Computed values

1. reaction W(CH3)6* → W(CH3)5* + CH3* on Si-terminated tetragonal WSi2(112) precovered with 4.8 CH3 per nm², 1.24 nm² surface supercell: harmonic transition-state theory on r²SCAN+rVV10//rev-vdW-DF2 (remark: the same calculation in rev-vdW-DF2 missed its lab check on clean surfaces' barriers; the layer rearranges into a higher form than its reference, and a lower one may exist; may be too fast, as any rise to the separated fragments isn't counted) lg(k_fwd/s⁻¹) at 200 °C -0.6, lg(k_fwd/s⁻¹) at 300 °C 1.7, lg(k_fwd/s⁻¹) at 400 °C 3.3, log10 of the reactive sticking coefficient at 300 °C, neglecting site blocking by the layer -12.0
2. the reaction Al(C2H5)3* → Al(C2H5)2* + C2H5* on Al-terminated RuAl(100) precovered with 1.9 dmbd per nm², 1.61 nm² cell, dmbd: 2,3-dimethylbutadiene: harmonic transition-state theory on rev-vdW-DF2 (remark: this method missed its lab check on clean surfaces' barriers; the layer rearranges into a higher form than its reference, and a lower one may exist; may be too fast, as any rise to the separated fragments isn't counted) lg(k_fwd/s⁻¹) at 200 °C -1.9, lg(k_fwd/s⁻¹) at 300 °C 0.9, lg(k_fwd/s⁻¹) at 400 °C 2.8, log10 of the reactive sticking coefficient at 300 °C, neglecting site blocking by the layer -12.1
3. CHC(O)CC(CH)O(ads) → CHC(O)CCO(ads) + CH(ads) on Ir(100): harmonic transition-state theory on RPBE//rev-vdW-DF2 lg(k_fwd/s⁻¹) at 200 °C 4.9, lg(k_fwd/s⁻¹) at 300 °C 6.5, lg(k_fwd/s⁻¹) at 400 °C 7.5, log10 kb (s⁻¹ per site, unit coverages) at 300 °C 3.9
4. the reaction Si2H6* + Cl* → SiH3SiH2* + HCl* on Ni/Si-terminated NiSi(010) (axes b < a < c): harmonic transition-state theory on optB88-vdW//rev-vdW-DF2 (remark: the same calculation in rev-vdW-DF2 missed its lab check on barriers; an adsorbate has partly split; the barrier may be far too high, as the path may not begin at the reactant's lowest pose) 200 °C forward rate constant per site at unit coverages, log10(k/s⁻¹) 0.0, 300 °C forward rate constant per site at unit coverages, log10(k/s⁻¹) 2.3, 400 °C forward rate constant per site at unit coverages, log10(k/s⁻¹) 4.0
5. the reaction Ru(CH2CHCHCH2)(PhEt)* + O* → Ru(CH2CHCCH2)(PhEt)* + OH* on Ru(10-15) precovered with 5.9 O per nm², 1.69 nm² cell, PhEt: ethylbenzene: harmonic transition-state theory on optB88-vdW//rev-vdW-DF2 (remark: the same calculation in rev-vdW-DF2 missed its lab check on clean surfaces' barriers; the layer rearranges into a higher form than its reference, and a lower one may exist; the search may have missed a lower arrangement of the layer; may be too fast, as any rise to the separated fragments isn't counted) 200 °C forward rate constant per site at unit coverages, log10(k/s⁻¹) -5.1, 300 °C forward rate constant per site at unit coverages, log10(k/s⁻¹) -1.9, 400 °C forward rate constant per site at unit coverages, log10(k/s⁻¹) 0.3
6. Al(CH3)2Cl2 + NiCl → Al(CH3)Cl2 + Ni(CH3)Cl reaction with all species adsorbed on Al-terminated Ni2Al3(10-11): harmonic transition-state theory on RPBE//rev-vdW-DF2 (remark: the saddle is only one stage's, and another may be higher; DFT didn't follow the whole path) 200 °C forward rate constant per site at unit coverages, log10(k/s⁻¹) 7.7, 300 °C forward rate constant per site at unit coverages, log10(k/s⁻¹) 8.5, 400 °C forward rate constant per site at unit coverages, log10(k/s⁻¹) 9.0, log10 kb (s⁻¹ per site, unit coverages) at 300 °C 6.5
7. the reaction CHCHCHCCHCH* → CHCHCCHCCH* + H* on Rh(100): harmonic transition-state theory on optB88-vdW//rev-vdW-DF2 (remark: the same calculation in rev-vdW-DF2 missed its lab check on barriers) lg(k_fwd/s⁻¹) at 200 °C 7.1, lg(k_fwd/s⁻¹) at 300 °C 8.1, lg(k_fwd/s⁻¹) at 400 °C 8.9, log10 kb (s⁻¹ per site, unit coverages) at 300 °C 5.1
8. H transfer from adsorbed C2H5 to the Si/Ti-terminated C54-TiSi2(131) surface (unit cell with a < b < c) to give CH3CH* and H*: harmonic transition-state theory on RPBE//rev-vdW-DF2 lg(k_fwd/s⁻¹) at 200 °C 4.8, lg(k_fwd/s⁻¹) at 300 °C 6.2, lg(k_fwd/s⁻¹) at 400 °C 7.2, log10 kb (s⁻¹ per site, unit coverages) at 300 °C 6.2
9. CH3C(CH2)CH3_ads → CH3C(CH2)CH2_ads + H_ads on aluminum-terminated NiAl(100): harmonic transition-state theory on RPBE//rev-vdW-DF2 lg(k_fwd/s⁻¹) at 200 °C 1.4, lg(k_fwd/s⁻¹) at 300 °C 3.3, lg(k_fwd/s⁻¹) at 400 °C 4.7, log10 kb (s⁻¹ per site, unit coverages) at 300 °C 0.3, log10 of the probability of reaction per surface impingement from the gas at 300 °C -8.3
10. reaction Pt(CH2CHCH2)2* → Pt(CH2CHCH2)* + CH2CHCH2* on Si-terminated PtSi(011) (axes b < a < c) precovered with 3.8 N(CH3)2 per nm², 1.58 nm² surface supercell: harmonic transition-state theory on RPBE//rev-vdW-DF2 (remark: may be too fast, as any rise to the separated fragments isn't counted; the reactant is unbound in this method, so this means little) lg(k_fwd/s⁻¹) at 200 °C 11.3, lg(k_fwd/s⁻¹) at 300 °C 11.6, lg(k_fwd/s⁻¹) at 400 °C 11.8
11. the reaction (CH3)2NNH2* → CH3N(CH2)NH2* + H* on Mo(110) precovered with 4.5 N(CH3)2 per nm², 1.12 nm² cell: harmonic transition-state theory on rev-vdW-DF2 (remark: this method missed its lab check on clean surfaces' barriers; the layer rearranges into a higher form than its reference, and a lower one may exist; the barrier may be too high, as the path starts above the reactants' lowest state; may be too fast, as any rise to the separated fragments isn't counted) lg(k_fwd/s⁻¹) at 200 °C 4.7, lg(k_fwd/s⁻¹) at 300 °C 6.1, lg(k_fwd/s⁻¹) at 400 °C 7.0
12. the reaction SiF2(CH3)2* → SiF2CH3* + CH3* on Pt(111): harmonic transition-state theory on rev-vdW-DF2 (remark: this method missed its lab check on barriers) lg(k_fwd/s⁻¹) at 200 °C -0.5, lg(k_fwd/s⁻¹) at 300 °C 1.5, lg(k_fwd/s⁻¹) at 400 °C 2.9, log10 kb (s⁻¹ per site, unit coverages) at 300 °C -6.1, log10 of the probability of reaction per surface impingement from the gas at 300 °C -10.9
13. the reaction NbCl5* → NbCl4* + Cl* on Si-terminated NbSi2(10-12) precovered with 9.8 H per nm², 1.53 nm² cell: harmonic transition-state theory on r²SCAN+rVV10//rev-vdW-DF2 (remark: the same calculation in rev-vdW-DF2 missed its lab check on clean surfaces' barriers; the surface itself rearranges; the layer rearranges into a higher form than its reference, and a lower one may exist; may be too fast, as any rise to the separated fragments isn't counted) lg(k_fwd/s⁻¹) at 200 °C 9.4, lg(k_fwd/s⁻¹) at 300 °C 10.1, lg(k_fwd/s⁻¹) at 400 °C 10.5, log10 of the reactive sticking coefficient at 300 °C, neglecting site blocking by the layer 0.0
14. dissociation of Al(CH3)2Cl* into Al(CH3)Cl* and CH3* on the Al/Rh-terminated RhAl(110) surface precovered with 15.8 Rh atoms per nm², 1.01 nm² surface supercell: harmonic transition-state theory on RPBE//rev-vdW-DF2 (remark: an adsorbed state may be short-lived; it may split as it lands; no saddle, as the path falls straight to the products; may be too fast, as any rise to the separated fragments isn't counted) lg(k_fwd/s⁻¹) at 200 °C 13.0, lg(k_fwd/s⁻¹) at 300 °C 13.1, lg(k_fwd/s⁻¹) at 400 °C 13.1
15. reaction AlCpI* → Al(Cp)* + I* on Al/Cu-terminated η2-CuAl(001) (axes b < c < a): harmonic transition-state theory on optB88-vdW//rev-vdW-DF2 (remark: the same calculation in rev-vdW-DF2 missed its lab check on barriers; an adsorbate has partly split) lg(k_fwd/s⁻¹) at 200 °C 9.1, lg(k_fwd/s⁻¹) at 300 °C 9.4, lg(k_fwd/s⁻¹) at 400 °C 9.7
16. the reaction Cu(CF3C(O)CC(CF3)O)(hfac)* → Cu(hfac)* + CF3C(O)CC(CF3)O* on Al/Cu-terminated θ-CuAl2(101), hfac: hexafluoroacetylacetonate: harmonic transition-state theory on optB88-vdW//rev-vdW-DF2 (remark: the same calculation in rev-vdW-DF2 missed its lab check on barriers; the surface itself rearranges) lg(k_fwd/s⁻¹) at 200 °C 9.5, lg(k_fwd/s⁻¹) at 300 °C 10.1, lg(k_fwd/s⁻¹) at 400 °C 10.5
17. reaction Co(acac)2* → Co(acac)* + acac* on Si-terminated CoSi2(111) precovered with 4.7 I per nm², 1.49 nm² cell, acac: acetylacetonate: harmonic transition-state theory on rev-vdW-DF2 (remark: this method missed its lab check on clean surfaces' barriers; getting through the layer probably has a higher barrier; may be too fast, as any rise to the separated fragments isn't counted) lg(k_fwd/s⁻¹) at 200 °C 11.2, lg(k_fwd/s⁻¹) at 300 °C 11.4, lg(k_fwd/s⁻¹) at 400 °C 11.5, log10 of the reactive sticking coefficient at 300 °C, neglecting site blocking by the layer -0.2
18. chlorine abstraction by Al(CH3)2Cl* from ZrCpCl3*, yielding ZrCpCl2* + Al(CH3)2Cl2*, on the Al termination of D0_23-ZrAl3(110): harmonic transition-state theory on RPBE//rev-vdW-DF2 (remark: further bonds break past the saddle) 200 °C forward rate constant per site at unit coverages, log10(k/s⁻¹) -1.0, 300 °C forward rate constant per site at unit coverages, log10(k/s⁻¹) 1.3, 400 °C forward rate constant per site at unit coverages, log10(k/s⁻¹) 2.8, log10 kb (s⁻¹ per site, unit coverages) at 300 °C -4.1
19. SiH3CH3* → CH3* + SiH3* on NiSi2(111) with Si termination and a PF3 precoverage of 1.7 per nm², 1.15 nm² surface supercell: harmonic transition-state theory on optB88-vdW//rev-vdW-DF2 (remark: the same calculation in rev-vdW-DF2 missed its lab check on clean surfaces' barriers) lg(k_fwd/s⁻¹) at 200 °C -6.3, lg(k_fwd/s⁻¹) at 300 °C -3.3, lg(k_fwd/s⁻¹) at 400 °C -1.1, log10 of the reactive sticking coefficient at 300 °C, neglecting site blocking by the layer -14.4
20. the reaction SiBr* + H* → HBr* + Si* on Mo/Si-terminated tetragonal MoSi2(110): harmonic transition-state theory on r²SCAN+rVV10//rev-vdW-DF2 (remark: the same calculation in rev-vdW-DF2 missed its lab check on barriers; the path's real top is probably higher; only an estimate, as no saddle converged) 200 °C forward rate constant per site at unit coverages, log10(k/s⁻¹) -0.9, 300 °C forward rate constant per site at unit coverages, log10(k/s⁻¹) 1.4, 400 °C forward rate constant per site at unit coverages, log10(k/s⁻¹) 3.1, log10 kb (s⁻¹ per site, unit coverages) at 300 °C 8.3
21. Si3H8* → SiH3SiH2* + SiH3* on Mo3Si(110) with Si termination and a PF3 precoverage of 3.7 per nm², 1.35 nm² surface supercell: harmonic transition-state theory on rev-vdW-DF2 (remark: this method missed its lab check on clean surfaces' barriers; the layer rearranges into a higher form than its reference, and a lower one may exist) lg(k_fwd/s⁻¹) at 200 °C 2.4, lg(k_fwd/s⁻¹) at 300 °C 4.2, lg(k_fwd/s⁻¹) at 400 °C 5.4, log10 kb (s⁻¹ per site, unit coverages) at 300 °C -1.5, log10 of the reactive sticking coefficient at 300 °C, neglecting site blocking by the layer -3.6
22. reaction Al(CH3)2Cl* → Al(CH3)Cl* + CH3* on Al/Sc-terminated Al3Sc(111) precovered with 2.5 (MeCp) per nm², 2.03 nm² surface supercell: harmonic transition-state theory on optB88-vdW//rev-vdW-DF2 (remark: the same calculation in rev-vdW-DF2 missed its lab check on clean surfaces' barriers; the surface itself rearranges; the layer rearranges into a higher form than its reference, and a lower one may exist; may include a further rebuilding of the surface; may be too fast, as any rise to the separated fragments isn't counted) lg(k_fwd/s⁻¹) at 200 °C 6.0, lg(k_fwd/s⁻¹) at 300 °C 7.1, lg(k_fwd/s⁻¹) at 400 °C 7.9